Simulation summary

The reaction O-H* + AlCl3 → O-AlCl2* + HCl on OH-terminated amorphous SiO2 (4.1 OH nm⁻²) (surface cell area 1.45 nm², p = 10 Pa) was studied in transition-state theory on HSE06-D3(BJ)//r2SCAN+rVV10 (remark: r2SCAN+rVV10 missed its lab check on sticking probabilities; one patch of a glass that a learned potential made; the adsorbed and transition states count from slightly different forms of the surface; the slab has a lower form), where its Arrhenius activation energy of the reaction from the adsorbed state at 250 °C equals 0.67 eV and its log10[k(250 °C)/s⁻¹] for the adsorbed precursor state reacting equals 5.3.